Computed values

crystal  case  functional  remark  bond length C-O [Å]  shortest bond length C-C [Å]  longest bond length C-C [Å]  height above the adsorbate-free surface's top heavy atom [Å]
bare bixbyite Y2O3(111)  C atom (in C5H7O2; bonded to O and 2 C; one of 2 alike) of reacted acetylacetone (enol) (split into C5H7O2 (on Y) and H (on O)), coverage 0.52 per nm²  r2SCAN+rVV10  other products may be lower  1.28  1.40  1.51  1.5